formula & symmetry & case & functional & remark & result \\
\hline
PbAt$_{2}$ & #186 & - & DFT-PBEsol & - & direction-averaged hole mass m$_{h}$ (harmonic mean) 0.529 m0 \\
intermetallic Ni$_{7}$Au$_{2}$ & #162 & neutral Ni vacancy (V$_{Ni}$) (next to 6 Au and 6 Ni), supercell of 27 atoms & r2SCAN+rVV10 & - & D(E) averaged from about 0.4 eV below to about 0.4 eV above E$_{F}$ 1.061 states/eV per atom; DOS spin polarization near E$_{F}$ -69.54 %; M$_{tot}$ per cell 15.33 μB; highest spin moment of any atom 0.884 μB \\
La$_{2}$Sb$_{4}$O$_{8}$BrCl & #139 & - & SevenNet-0+D3(BJ) (machine-learned potential) & - & ΔH$_{f}$ -2.1 eV/atom \\
indium disilicate & #227 & substitutional Cu on the Si site (Cu$_{Si}$), 1 of 8 replaced & HISS & - & calculated HOMO-LUMO gap 1.969 eV; M$_{tot}$ per cell 1 μB; highest spin moment of any atom 0.520 μB \\
MgZrSn & P4/nmm & (001) surface, 7.8 Å film & hybrid DFT (HSE06) & doubtful: it includes the strain energy of another functional's geometry & surface energy per unit area 1.3 J/m² \\
Co5NiSe8 & I-4m2 & neutral Co vacancy (6-fold site), 28-atom cell & DFT (LDA) & - & D(E) averaged from about 0.4 eV below to about 0.4 eV above E$_{F}$ 0.680 states/eV per atom \\
MgSc2In & Pmmm & neutral Mg interstitial, 32-atom cell & HSEsol & - & D(E) averaged from about 0.4 eV below to about 0.4 eV above E$_{F}$ 0.560 states/eV per atom \\
intermetallic Ir$_{3}$Co$_{4}$ & #160 & - & DFT-PBEsol & without LO-TO splitting & highest optical phonon frequency at Γ 286 cm⁻¹ \\